{"formula": "hydroxylated β-Ga2O3(010), with 5.8 terminal OH and 5.8 bridging OH per nm², after replacing 0.7 OH per nm² by F", "case": "1.37 nm² cell", "xc": "r2SCAN+rVV10", "remark": "from a provisional projection", "mean ICOHP for F-Ga pairs where the added F binds to 1 Ga [eV]": -6.21, "mean ICOBI per F–Ga bond, added F with 1 Ga neighbours": 0.55}